DFT results

Ag7Cu [Fm-3m], on the lattice of Pt7Cu by DFT-r2SCAN => λ 0.114, electronic mean free path at room temperature 55.54 nm
Sc2InO [R-3m] by DFT-PBEsol => mean density of states in a window of roughly ±0.2 eV centred on EF 0.294 states/eV per atom, ⟨vF⟩ 5.340 10⁵ m/s, Voigt–Reuss–Hill shear modulus 72.67 GPa, aggregate Young's modulus Y (VRH) 178.3 GPa, elastic stiffness c11 212.1 GPa, elastic stiffness c12 51.36 GPa